Relaxed structures from a DFT study of the reaction (CH3)2NNH2* → CH3N(CH2)NH2* + H* on Ru(0001) precovered with 11.8 F per nm²

They can include metastable forms and reference structures, such as a clean host or a free molecule. Learned potentials proposed many of the starting structures, and made any amorphous part.

A slab (F12Ru64), relaxed in rev-vdW-DF2 with the first 32 atoms held:
76
Lattice="10.8425 0 0 -5.4212 9.3898 0 0 0 25" pbc="T T F"
Ru 0 1.565 6
Ru 2.711 1.565 6
Ru 5.421 1.565 6
Ru 8.132 1.565 6
Ru -1.355 3.912 6
Ru 1.355 3.912 6
Ru 4.066 3.912 6
Ru 6.777 3.912 6
Ru -2.711 6.26 6
Ru 0 6.26 6
Ru 2.711 6.26 6
Ru 5.421 6.26 6
Ru -4.066 8.607 6
Ru -1.355 8.607 6
Ru 1.355 8.607 6
Ru 4.066 8.607 6
Ru 1.355 0.783 8.138
Ru 4.066 0.783 8.138
Ru 6.777 0.783 8.138
Ru 9.487 0.783 8.138
Ru 0 3.13 8.138
Ru 2.711 3.13 8.138
Ru 5.421 3.13 8.138
Ru 8.132 3.13 8.138
Ru -1.355 5.477 8.138
Ru 1.355 5.477 8.138
Ru 4.066 5.477 8.138
Ru 6.777 5.477 8.138
Ru -2.711 7.825 8.138
Ru 0 7.825 8.138
Ru 2.711 7.825 8.138
Ru 5.421 7.825 8.138
Ru 0.006 1.561 10.301
Ru 2.711 1.557 10.27
Ru 5.426 1.562 10.295
Ru 8.132 1.557 10.269
Ru -1.35 3.915 10.268
Ru 1.352 3.914 10.271
Ru 4.073 3.916 10.27
Ru 6.772 3.914 10.27
Ru -2.704 6.256 10.306
Ru 0 6.253 10.269
Ru 2.716 6.256 10.3
Ru 5.421 6.253 10.268
Ru -4.061 8.61 10.268
Ru -1.359 8.61 10.27
Ru 1.362 8.611 10.27
Ru 4.062 8.609 10.27
Ru 4.056 0.781 12.319
Ru 9.464 0.775 12.319
Ru 2.714 3.128 12.318
Ru 5.418 3.139 12.318
Ru 8.131 3.128 12.319
Ru -0.008 3.155 12.323
Ru 1.334 5.473 12.322
Ru 6.741 5.467 12.322
Ru 0.002 7.825 12.318
Ru 2.706 7.843 12.318
Ru 5.42 7.825 12.319
Ru -2.72 7.861 12.323
Ru 1.427 0.736 12.359
Ru 6.834 0.75 12.355
Ru -1.271 5.428 12.36
Ru 4.136 5.441 12.358
F 0.076 1.543 13.842
F -2.64 6.222 13.822
F 8.124 0.006 13.943
F 5.479 1.527 13.869
F 5.418 4.713 13.949
F 2.766 6.206 13.851
F -0.014 4.699 13.955
F -2.729 9.385 13.951
F 2.716 3.126 14.222
F 8.136 3.133 14.223
F -0.001 7.816 14.223
F 5.423 7.825 14.224
